DD-r²SCAN run on diamond (carbon), Be_{C}-V_{C}, total spin moment of 0 μB in the 0 charge state and 1 μB in the -1 charge state (remark: such values missed their lab check) finished: emission width at 0 K (hole capture at charge -1) = 0.23 eV
DFT (r2SCAN) run on wurtzite aluminium nitride (space group P6_3mc), Hf_{Al}, total spin moment of 0 μB in the +1 charge state and 1 μB in the 0 charge state (remark: such values missed their lab check) finished: emission width at 0 K (hole capture at charge 0) = 0.57 eV